DFT results

Cl⁺ + Sc + 2e⁻ channel in the electron ionization of gas-phase ScCl | B2GP-PLYP-D3(BJ)//ωB97X-D3(BJ) (remark: not checked against measurements; a ground state's spin is unsure) | reaction threshold energy from thermochemistry at 0 K: 17.36 eV
ionizing electron–molecule collision e + P(SH) → SH + P⁺ + 2e in the gas phase | B2GP-PLYP-D3(BJ)//ωB97X-D3(BJ) (remark: not checked against measurements; a ground state's spin is unsure) | reaction threshold energy from thermochemistry at 0 K: 13.00 eV
gas-phase dissociative electron attachment e⁻ + BCl2(acac) → BCl2⁻ + acac, acac: acetylacetonato | B2GP-PLYP-D3(BJ)//ωB97X-D3(BJ) (remark: not checked against measurements) | reaction threshold energy from thermochemistry at 0 K: 4.56 eV
the gas-phase dissociative electron attachment e⁻ + BH(NH2) → BH⁻ + NH2 | r2SCAN-D4//ωB97X-D3(BJ) (remark: not checked against measurements) | reaction threshold energy from thermochemistry at 0 K: 4.89 eV
gas-phase dissociative ionization e⁻ + MoCl5(NHMe2) → MoCl4(NHMe2) + Cl⁺ + 2 e⁻ | B2GP-PLYP-D3(BJ)//ωB97X-D3(BJ) (remark: not checked against measurements) | reaction threshold energy from thermochemistry at 0 K: 14.85 eV
gas-phase dissociative electron attachment e⁻ + MePO3H2 → CH2P(O)(OH)2⁻ + H, parent molecule: methylphosphonic acid | ωB97M-V//ωB97X-D3(BJ) (remark: not checked against measurements) | reaction threshold energy from thermochemistry at 0 K: 2.54 eV
electron-impact fragmentation of RhFCl2 gas into the cation RhCl2⁺ and the atomic anion F⁻ | ωB97M-V//ωB97X-D3(BJ) (remark: not checked against measurements; a ground state's spin is unsure) | reaction threshold energy from thermochemistry at 0 K: 9.73 eV
gas-phase dissociative ionization e⁻ + GaMe(OSiMe3) → GaMe⁺ + OSiMe3 + 2 e⁻ | B2GP-PLYP-D3(BJ)//ωB97X-D3(BJ) (remark: not checked against measurements) | reaction threshold energy from thermochemistry at 0 K: 11.00 eV